Computed values

formula	space group	system	theory	remark	result
α-quartz silica	-	Mg_{Si}, charge -1, spin 1/2, about C1 symmetry, nucleus: O with 1 Si at 1.65 Å and 1 Mg at 2.01 Å, with the most spin	r2SCAN on HSE06 geometries	HSE06, which gave the structure, may spread the hole too far; in a test radical the isotropic part was over 25% off the all-electron value	isotropic ¹⁷O hyperfine coupling a -69.3 MHz; axial ¹⁷O hyperfine coupling b (A∥ = a + 2b) -93.5 MHz
monoclinic ZrO2	P21/c	Si on Zr's site, charge -1, spin 1/2, about C1 symmetry, nucleus: O with 1 Si at 1.67 Å and 2 Zr at 2.12 to 2.20 Å, 1.67 Å from the atom with the most spin	HSE06	-	isotropic ¹⁷O hyperfine coupling a -50.8 MHz; axial ¹⁷O hyperfine coupling b (A∥ = a + 2b) -9.40 MHz; quadrupole coupling eQVzz/h of ¹⁷O -2.88 MHz; field-gradient asymmetry η 0.56; net spin on the atom (in its Voronoi cell) 0.056 electrons; net s spin on the atom (in its PAW sphere) 0.006 electrons
monoclinic hafnium oxide	P2_1/c	V_{O}-V_{O} pair, charge -3, spin 1/2, on the O site with 4 Hf at a mean 2.20 Å and the O site with 4 Hf at a mean 2.20 Å, about Ci symmetry, nucleus: O with 3 Hf at 2.03 to 2.15 Å, 3.58 Å from the atom with the most spin, mean of 2 alike	DD-PBE0 on HSE06 geometries	-	isotropic ¹⁷O hyperfine coupling a -3.47 MHz; axial ¹⁷O hyperfine coupling b (A∥ = a + 2b) -0.71 MHz; quadrupole coupling eQVzz/h of ¹⁷O -0.79 MHz; net spin on the atom (in its Voronoi cell) 0.014 electrons
ordered Hf0.5Zr0.5O2	Pc	Ti_{Hf}, polar orthorhombic phase, Hf and Zr in alternate (001) planes, charge -1, spin 1/2, about C1 symmetry, nucleus: O with 1 Ti at 2.06 Å, 1 Zr at 2.09 Å and 1 Hf at 2.11 Å, 2.06 Å from the atom with the most spin	HSE06	-	isotropic ¹⁷O hyperfine coupling a 3.84 MHz; axial ¹⁷O hyperfine coupling b (A∥ = a + 2b) -2.09 MHz; quadrupole coupling eQVzz/h of ¹⁷O 2.01 MHz; field-gradient asymmetry η 0.30; net spin on the atom (in its Voronoi cell) 0.017 electrons; net s spin on the atom (in its PAW sphere) -0.001 electrons
IGZO (InGaZnO4)	P2/m	V_{Zn}-Ga_{Zn} pair, Ga and Zn ordered in rows, charge 0, spin 1/2, about Cs symmetry, nucleus: O with 3 In at 2.22 Å, with the most spin	PBEsol on HSE06 geometries	this charge is never the stable one	isotropic ¹⁷O hyperfine coupling a -19.9 MHz; axial ¹⁷O hyperfine coupling b (A∥ = a + 2b) -74.3 MHz; quadrupole coupling eQVzz/h of ¹⁷O -6.38 MHz; net spin on the atom (in its Voronoi cell) 0.515 electrons
alpha-quartz GeO2	P3121	vacancy of O next to interstitial H, charge 0, spin 1/2, about C1 symmetry, nucleus: O with 2 Ge at 1.74 to 1.79 Å, 4.25 Å from the atom with the most spin	r2SCAN on HSE06 geometries	this charge is never the stable one; in a test radical the isotropic part was over 25% off the all-electron value	isotropic ¹⁷O hyperfine coupling a -56.8 MHz; axial ¹⁷O hyperfine coupling b (A∥ = a + 2b) -11.6 MHz
zinc oxide (ZnO)	-	C_{O}, charge +1, spin 3/2, about C3v symmetry, nucleus: O with 4 Zn at 1.93 to 2.00 Å, 3.22 Å from the atom with the most spin, mean of 9 alike	r2SCAN on HSE06 geometries	this charge is never the stable one; in a test radical the isotropic part was over 25% off the all-electron value	isotropic ¹⁷O hyperfine coupling a -4.08 MHz; axial ¹⁷O hyperfine coupling b (A∥ = a + 2b) -2.93 MHz
sapphire (alumina)	-	V_{O}-Mg_{Al} pair, charge 0, spin 1/2, about C1 symmetry, nucleus: O with 4 Al at 1.85 to 2.00 Å, 1.96 Å from the atom with the most spin	DD-PBE0 on HSE06 geometries	-	isotropic ¹⁷O hyperfine coupling a -37.0 MHz; axial ¹⁷O hyperfine coupling b (A∥ = a + 2b) -5.66 MHz; quadrupole coupling eQVzz/h of ¹⁷O 2.81 MHz; net spin on the atom (in its Voronoi cell) 0.038 electrons